Simulation summary

Formula; Method; Remark; Result
homogeneous gas reaction SiH(CH3)3 + GeH2 → CH3GeH2SiH(CH3)CH3 (bond insertion); ωB97M-V//ωB97X-D3(BJ); -; "ΔH_rxn at 298 K -143.9 kJ mol⁻¹; reaction Gibbs free energy (T = 100 °C, p = 1 bar) -90.2 kJ mol⁻¹; reaction Gibbs free energy (T = 200 °C, p = 1 bar) -75.2 kJ mol⁻¹; reaction Gibbs free energy (T = 300 °C, p = 1 bar) -60.1 kJ mol⁻¹; reaction Gibbs free energy (T = 400 °C, p = 1 bar) -45.1 kJ mol⁻¹"
gas-phase reaction Rh(EtCp)(CO)2 + OH ⟶ Rh(cyclo[C(CH2CH2)CHCHCHCH])(CO)2 + H2O, an abstraction; r²SCAN-D4//ωB97X-D3(BJ); the same calculation in ωB97M-V missed its lab check on transition metals' reaction enthalpies; ΔH_rxn at 298 K -75.9 kJ mol⁻¹